Computed values

r²SCAN+rVV10 predicts that CaMgCd4Sb4 (space group P-3m1) has a net magnetic moment of 0.0 μB per atom.